Simulation summary

Within hybrid DFT (HSE06), ZnAg2SiO4 (space group No. 82) is found to have a net spin moment of 0.0 μB per atom.

Within DFT (r2SCAN), TaSmNaRbO5 (space group No. 129) (remark: 4f moments left out) is found to have a net spin moment of 0.0 μB per atom.